Simulation summary

According to rev-vdW-DF2, an ordered monolayer of the phosphonic acid C4H11O3P (R-PO(OH)2 → RPO3H* + ½ H2, R = butyl) on uncoated TiC(100) substrate (3.06 molecules per nm², 2 per cell) (remark: this kind of calculation missed its lab check; such tilts were far too large) has an average tail tilt angle from the surface normal of 70 °.
According to rev-vdW-DF2, an ordered monolayer of the aminosilane C15H35NOSi (O-H* + R-SiMe2(NMe2) → O-SiMe2R* + HNMe2, R = 11-hydroxyundecyl) on hydroxylated α-Al$_{2}$O$_{3}$(0001) slab with 15.3 bridging OH per nm² of surface (3.41 molecules per nm², 2 per cell) (remark: this kind of calculation missed its lab check; such tilts were far too large) has an average tail tilt angle from the surface normal of 51 °.
At the rev-vdW-DF2 level, an ordered monolayer of the phosphonic acid C10H6F17O3P (R-PO(OH)2 → RPO3H* + ½ H2, R = 1H,1H,2H,2H-perfluorodecyl) on bare Cu(110) (3.19 molecules per nm², 2 per cell) (remark: this kind of calculation missed its lab check; such tilts were far too large) shows an average tail tilt angle from the surface normal of 40.5 °.
At the rev-vdW-DF2 level, an ordered monolayer of the thiol C12H10S (R-SH → RS* + H*, R = biphenyl-4-yl, H* on a surface anion) on bare rutile SnO$_{2}$(110) (4.66 molecules per nm², 2 per cell) (remark: this kind of calculation missed its lab check; sensitive to the slab's thickness; such tilts were far too large) shows an average tail tilt angle from the surface normal of 20.5 °.
At the rev-vdW-DF2 level, an ordered monolayer of the phosphonic acid C8H19O3P (R-PO(OH)2 → RPO3H* + H*, R = octyl, H* on a surface anion) on uncoated RuO$_{2}$(110) substrate (5.1 molecules per nm², 2 per cell) (remark: this kind of calculation missed its lab check; r2SCAN+rVV10's magnetism here may be an artefact; such tilts were far too large; not every molecule is bonded to the surface; protons moved, so the layer isn't quite the equation's product; without spin, though the layer may be magnetic) shows an average tail tilt angle from the surface normal of 24.5 °.
According to rev-vdW-DF2, an ordered monolayer of the amine C4H11N (R-NH2 → RNH2*, R = butyl) on Rh(111) (clean surface) (4.6 molecules per nm², 2 per cell) (remark: this kind of calculation missed its lab check; such tilts were far too large) has an average tail tilt angle from the surface normal of 19.5 °.
According to rev-vdW-DF2, an ordered monolayer of the thiol C6H5F9S (R-SH → RS* + H*, R = 1H,1H,2H,2H-perfluorohexyl, H* on a surface anion) on bare w-ZnO(10-10) (2.39 molecules per nm², 2 per cell) (remark: this kind of calculation missed its lab check; such tilts were far too large) has an average tail tilt angle from the surface normal of 62.5 °.
At the rev-vdW-DF2 level, an ordered monolayer of the amine C6H7N (R-NH2 → RNH2*, R = phenyl) on bare tetragonal SrTiO3(001), TiO2-ended (4.95 molecules per nm², 3 per cell) (remark: this kind of calculation missed its lab check; such tilts were far too large; not every molecule is bonded to the surface) shows an average tail tilt angle from the surface normal of 38.3 °.
At the rev-vdW-DF2 level, an ordered monolayer of the amine C12H27N (R-NH2 → RNH2*, R = dodecyl) on bare hexagonal La$_{2}$O$_{3}$(0001) (4.99 molecules per nm², 2 per cell) (remark: this kind of calculation missed its lab check; such tilts were far too large) shows an average tail tilt angle from the surface normal of 41 °.
At the rev-vdW-DF2 level, an ordered monolayer of the alcohol C18H38O (R-OH → RO* + ½ H2, R = octadecyl) on Ir(111) (clean surface) (4.49 molecules per nm², 2 per cell) (remark: this kind of calculation missed its lab check; such tilts were far too large) shows an average tail tilt angle from the surface normal of 40 °.
According to rev-vdW-DF2, an ordered monolayer of the phosphonic acid C6H7O3P (R-PO(OH)2 → RPO3H* + ½ H2, R = phenyl) on pristine (001) surface of β-Mo$_{2}$N (3.69 molecules per nm², 2 per cell) (remark: this kind of calculation missed its lab check; r2SCAN+rVV10's magnetism here may be an artefact; such tilts were far too large; protons moved, so the layer isn't quite the equation's product) has an average tail tilt angle from the surface normal of 3 °.
At the rev-vdW-DF2 level, an ordered monolayer of the thiol C6HF5S (R-SH → RS* + ½ H2, R = pentafluorophenyl) on Ru(0001) (clean surface) (3.97 molecules per nm², 2 per cell) (remark: this kind of calculation missed its lab check; such tilts were far too large) shows an average tail tilt angle from the surface normal of 2 °.
At the rev-vdW-DF2 level, an ordered monolayer of the amine C12H27N (R-NH2 → RNH2*, R = dodecyl) on bare (001)-oriented monoclinic ZrO$_{2}$ surface (2.48 molecules per nm², 2 per cell) (remark: this kind of calculation missed its lab check; such tilts were far too large; includes a rearrangement of the surface) shows an average tail tilt angle from the surface normal of 63.5 °.
According to rev-vdW-DF2, an ordered monolayer of the thiol C8H18S (R-SH → RS* + ½ H2, R = octyl) on Pd(111) (clean surface) (4.36 molecules per nm², 2 per cell) (remark: this kind of calculation missed its lab check; r2SCAN+rVV10's magnetism here may be an artefact; such tilts were far too large) has an average tail tilt angle from the surface normal of 39 °.
At the rev-vdW-DF2 level, an ordered monolayer of the thiol C7H8S (R-SH → RS* + H*, R = benzyl, H* on a surface anion) on bare rutile TiO$_{2}$(110) (3.49 molecules per nm², 2 per cell) (remark: this kind of calculation missed its lab check; sensitive to the slab's thickness; such tilts were far too large; protons moved, so the layer isn't quite the equation's product) shows an average tail tilt angle from the surface normal of 36 °.
At the rev-vdW-DF2 level, an ordered monolayer of the carboxylic acid C12H25NO2 (R-COOH → RCOO* + ½ H2, R = 11-aminoundecyl) on Ag(111) (clean surface) (5.56 molecules per nm², 2 per cell) (remark: this kind of calculation missed its lab check; such tilts were far too large) shows an average tail tilt angle from the surface normal of 27 °.
At the rev-vdW-DF2 level, an ordered monolayer of the thiol C12H10S (R-SH → RS* + H*, R = biphenyl-4-yl, H* on a surface anion) on bare AlN(10-10) (2.59 molecules per nm², 2 per cell) (remark: this kind of calculation missed its lab check; such tilts were far too large) shows an average tail tilt angle from the surface normal of 56.5 °.
According to rev-vdW-DF2, an ordered monolayer of the carboxylic acid C19H38O2 (R-COOH → RCOO* + ½ H2, R = octadecyl) on bare Pt(111) (4.28 molecules per nm², 2 per cell) (remark: this kind of calculation missed its lab check; such tilts were far too large) has an average tail tilt angle from the surface normal of 42.5 °.
According to rev-vdW-DF2, an ordered monolayer of the thiol C12H26S (R-SH → RS* + ½ H2, R = dodecyl) on bare CoSi2(111), ending in a Si-Co-Si trilayer (5.47 molecules per nm², 2 per cell) (remark: this kind of calculation missed its lab check; such tilts were far too large) has an average tail tilt angle from the surface normal of 8.5 °.
At the rev-vdW-DF2 level, an ordered monolayer of the amine C4H11N (R-NH2 → RNH2*, R = butyl) on uncoated RuAl(110) substrate (3.19 molecules per nm², 2 per cell) (remark: this kind of calculation missed its lab check; r2SCAN+rVV10's magnetism here may be an artefact; such tilts were far too large) shows an average tail tilt angle from the surface normal of 60 °.